Simulation summary

Formula	Space group	System	Theory	Result
RuPdGaAl	#47	Ga-site Zn, substituted fraction x = 1/8	r²SCAN	lattice parameter a 3.089 Å; unit cell dimension b 4.199 Å; unit-cell parameter c 4.210 Å; average distance from the dopant site to its 8 nearest neighbors 2.626 Å; relative change in volume per atom -0.175 %
BaTiBi3	#194	Ba-site Sr, substituted fraction x = 1/6	r²SCAN	lattice parameter a 7.593 Å; unit-cell parameter c 6.373 Å; average distance from the dopant site to its 12 nearest neighbors 3.763 Å; relative change in volume per atom -0.683 %